- W2MoO9 (Cmmm), -1.5% uniaxial strain along [010]: DFT (PBE) volume 15.2 Å³/atom
- L12 ScIn₃: PBE+SOC density of states within about 0.2 eV of the Fermi level 0.514 states/eV per atom
- In₄As₃N (P-43m): DFT (PBE) density of states within about 0.2 eV of the Fermi level 0.100 states/eV per atom
- Cu₄Al₃ (C2/m), +2% biaxial strain in the (001) plane, other dimensions held: r2SCAN meta-GGA density of states within about 0.2 eV of the Fermi level 0.245 states/eV per atom, energy relative to the unstrained cell 8.442 meV/atom, mean in-plane stress, positive in tension 5.298 GPa
- Ba3O2Te (I4/mmm): DFT (PBEsol) mean electron mass 0.30 m_e
- Sc₃Al₂N₅ (Immm): PET-OMat-S (machine-learned potential) volume 10.3 Å³/atom
- Al₄TeSe₂S (P3m1): SevenNet-l3i5+D3(BJ) (machine-learned potential) shear modulus (Hill average) 11.51 GPa, Young's modulus (Hill average) 29.56 GPa, elastic constant C11 68.94 GPa, elastic constant C12 23.31 GPa, elastic constant C13 7.26 GPa, elastic constant C33 24.64 GPa
- Y6InAlN8 (C2/m): PET-OMAD-S (machine-learned potential) (remark: without LO-TO splitting) top optical phonon 603 cm-1
- AgCo₃ (Pm-3m), on the lattice of RhCo3: DFT (PBE) density of states within about 0.2 eV of the Fermi level 1.085 states/eV per atom, mean Fermi velocity 3.152 10⁵ m/s, spin polarisation near the Fermi level -74.65 %, shear modulus (Hill average) 92.33 GPa, Young's modulus (Hill average) 242.5 GPa, elastic constant C11 290.7 GPa
- Sr₂HfZrS₂O₄ (I4/m): HSE06@PBE calculated smallest direct gap 4.069 eV
- TaHfCN (R3m): DFT (PBEsol) density of states within about 0.2 eV of the Fermi level 0.289 states/eV per atom, mean Fermi velocity 7.824 10⁵ m/s
- Co₂PdNi₃ (P3m1): EAM (force field) bulk modulus 170 GPa